{"compound": "isolated neutral Ga–Os atom pair", "system": "lowest electronic state found, relative to the separate atoms", "method": "scalar-relativistic Hartree-Fock", "remark": "not checked against measurements", "V(r = 0.8 Å) [eV]": 466.2, "V(r = 0.9 Å) [eV]": 283.1}